Calculated properties

adsorbate-free Ru (0001) facet, surface Ru atom (bonded to 9 Ru, and to C and Cr of the adsorbate; level with the adsorbate-free surface's top heavy atom) beside reacted Cr(CO)6 (split into C4CrO4 (on Ru) and 2 × CO (on Ru)), coverage 0.99 × 10¹⁴ cm⁻² by r2SCAN ΔSCF on r2SCAN+rVV10 geometries (remark: its lab check passed, but had no case like this; other products may be lower) → E_B(Ru 3d5/2) (E_F = 0, calibrated to one experimental line) 279.85 eV, binding energy offset of the ruthenium 3d5/2 photoemission peak from the substrate's own peak -0.15 eV, initial-state contribution to the substrate-referenced ruthenium 3d5/2 binding-energy shift -0.20 eV, relaxation contribution to the Ru 3d5/2 chemical shift with respect to the substrate peak 0.05 eV